First-principles data

Crystal; Symmetry; Functional; Remark; Bulk modulus B [GPa]; experiment
fcc Fe; Fm-3m; GGA-PBE; not the ground state; 215; bulk modulus 127 GPa (fcc, zero-pressure value from linear pressure fit, synchrotron X-ray diffraction)
Si2CO6; C2, monoclinic; LDA; -; 84; -